DFT results

gaseous CH3NCHC(CH2)OH by PBE0-D3(BJ) => r_min(C–N) 1.260 Å, max. C-N bond length 1.44 Å